Computed values

| crystal | space group | theory | remark | enthalpy of formation [eV/atom] |
|---|---|---|---|---|
| tetragonal NiAuSn | I4/mmm | OFR2 | doubtful: it includes the strain energy of another functional's geometry | -0.11 |